Calculated properties

## Sb (0001) deposited on K2S (111)
r2SCAN+rVV10 results
shortest nearest-neighbour distance across the interface: 3.45 angstrom
interface dipole barrier: 1.35 eV

## SmRh (110) deposited on cubic GeTe (110)
r2SCAN+rVV10 results
shortest nearest-neighbour distance across the interface: 2.46 angstrom
interface dipole barrier: -1.19 eV

## SrAg5 (11-21) deposited on AlInN2 (010) [wurtzite (10-10)]
r2SCAN+rVV10 results
shortest nearest-neighbour distance across the interface: 2.20 angstrom
interface dipole barrier: -0.91 eV

## Nb2B3 (010) deposited on NaMgAs (001)
r2SCAN+rVV10 results
shortest nearest-neighbour distance across the interface: 2.76 angstrom
interface dipole barrier: 2.82 eV

## Fe3Al2Si4 (001) deposited on ZrSe3 (101)
r2SCAN+rVV10 results
shortest nearest-neighbour distance across the interface: 2.30 angstrom
interface dipole barrier: -1.19 eV

## NiSi2 (111) deposited on LuN (100)
r2SCAN+rVV10 results
shortest nearest-neighbour distance across the interface: 1.83 angstrom
interface dipole barrier: 1.95 eV

## I4/mmm In(001) on P6222 CrSi2(10-10)
r2SCAN+rVV10 results
shortest nearest-neighbour distance across the interface: 2.69 angstrom

## Pnma ZrGe(010) on Pnma YAlO3(001)
r2SCAN+rVV10 results
shortest nearest-neighbour distance across the interface: 2.08 angstrom
interface dipole barrier: 0.36 eV

## MoP (0001) deposited on MgNb2O6 (100)
r2SCAN+rVV10 results
shortest nearest-neighbour distance across the interface: 2.19 angstrom
interface dipole barrier: 2.09 eV

## GdInO3 (10-10) deposited on BP (100)
r2SCAN+rVV10 results
shortest nearest-neighbour distance across the interface: 1.33 angstrom
interface dipole barrier: -1.64 eV

## Ho (0001) deposited on V2MoO8 (010)
r2SCAN+rVV10 results
shortest nearest-neighbour distance across the interface: 2.17 angstrom
interface dipole barrier: -2.74 eV

## Pm-3m HoMg(111) on P-3m1 MgAl2C2(0001)
r2SCAN+rVV10 results
shortest nearest-neighbour distance across the interface: 2.49 angstrom
interface dipole barrier: 0.48 eV

## P63/mmc Ta2AlC(0001) on I41/amd In2S3(001)
r2SCAN+rVV10 results
shortest nearest-neighbour distance across the interface: 2.48 angstrom
interface dipole barrier: 0.23 eV

## TaSe3 (10-2) deposited on Ag2GeS3 (100)
r2SCAN+rVV10 results
shortest nearest-neighbour distance across the interface: 3.14 angstrom
interface dipole barrier: 0.02 eV

## Ag (100) deposited on ZnTe (100)
r2SCAN+rVV10 results
shortest nearest-neighbour distance across the interface: 2.60 angstrom
interface dipole barrier: -0.08 eV

## P63/mmc Ta2GaC(0001) on 4H SiC(0001)A
r2SCAN+rVV10 results
shortest nearest-neighbour distance across the interface: 2.31 angstrom
interface dipole barrier: 1.39 eV